(110) MgBa surface (No. 123), film 12.2 angstroms in thickness by DFT (LDA) → DOS near EF (about ±0.2 eV) 0.860 states/eV per atom